RuAl [Pm-3m], (501) surface, unreconstructed, vicinal to Al-ended (100), second lowest-energy edge termination in PBEsol at midway chemical potentials, whose least coordinated atom is Al with 8 neighbours, with 0.5 fewer Al atoms per period than the crystal and its terraces would have by LDA on rescaled PBEsol geometries (remark: not checked against measurements) -> surface energy γ (chemical potentials midway between the pure elements' limits) 1.79 J/m²
a free-standing (111) film of 5 cation layers cut from polar orthorhombic (Pca21) HfO2, polar axis c, in-plane lattice relaxed, with areas as cut, with 1 × (OH⁻ added on the positive face and H⁺ added on the negative face) per 45 Å² cell by LDA on r2SCAN+rVV10 geometries (remark: not checked against measurements) -> surface energy γ (mean of both faces, relative to the crystal and free H2O at 0 K) 1.03 J/m², excess energy over the bulk monoclinic (P21/c) polymorph and free H2O molecules at 0 K 338.7 meV per cation, relative energy of the parent bulk polymorph, referenced to bulk monoclinic P21/c 48.6 meV per cation, reaction energy relative to the bare film per pair of charges added to the surfaces, with uptake of H2O (negative if favorable) -3.123 eV
Rh2Si [Pnma], (111) surface, outer planes as cut: Rh/Si/Si/Rh at depths of 0.0/0.1/0.3/0.9 Å, axes: 5.5 × 3.9 × 7.4 Å by RPBE//rev-vdW-DF2 (remark: not checked against measurements) -> surface energy γ 1.85 J/m²
slab model of the monoclinic ZrO2 (100) surface (P21/c, free-standing, 6 cation layers), with 2 adsorbed HF per face in a 28 Å² surface unit cell by one-shot HSE06 on r2SCAN+rVV10 orbitals and geometries (remark: not checked against measurements) -> surface energy γ (mean of both faces, relative to the crystal and free HF at 0 K) -0.71 J/m², excess energy over the bulk monoclinic (P21/c) polymorph and free HF molecules at 0 K -205.8 meV per cation, E_ads per HF on the clean slab (negative if exothermic) -2.023 eV
vacuum-separated Hf0.5Zr0.5O2 (112) slab containing 8 cation planes and constructed from the tetragonal structure (space group P42/nmc), Miller indices referred to a 3.6 × 3.6 × 5.2 Å cell, alternating Hf and Zr planes, under -1.5% biaxial strain, clean surfaces by LDA on r2SCAN+rVV10 geometries (remark: not checked against measurements) -> surface energy γ (mean of both faces, relative to the equally strained crystal) 1.86 J/m², excess energy over the strain-free bulk monoclinic polymorph (P21/c) 599.4 meV per cation, energy of the bulk counterpart under the same strain above the strain-free bulk P21/c phase 82.4 meV per cation, absolute value of the vacuum-level discontinuity across the film 0.05 eV
I41/amd TiO2 (anatase) as a freestanding (100) slab 8 cation layers thick, bare slab, in-plane cell relaxed, areas from the unrelaxed cell by PBEsol on r2SCAN+rVV10 geometries (remark: not checked against measurements) -> surface energy γ (mean of both faces) 0.68 J/m², absolute value of the vacuum-level discontinuity across the film 0.00 eV
CoSi2, (375) surface, fluorite structure, unreconstructed, terrace ending in a whole Si-Co-Si layer, vicinal to (111), lowest-energy edge termination in PBEsol at midway chemical potentials, whose least coordinated atom is Si with 5 neighbours, with 1 more Si atom per period than the crystal and its terraces would have by RPBE on rescaled PBEsol geometries (remark: not checked against measurements) -> surface energy γ (chemical potentials midway between the pure elements' limits) 1.57 J/m²
dipalladium silicide (Pd2Si) [P-62m], (10-11)-oriented surface, outer planes as cut: PdSi/Si/Pd/Pd at depths of 0.0/0.5/0.7/1.2 Å by rev-vdW-DF2 (remark: not checked against measurements) -> surface energy γ (at mid-range chemical potentials) 1.75 J/m², surface energy γ (Si-poor limit) 1.81 J/m², surface energy γ (Si-rich limit) 1.69 J/m²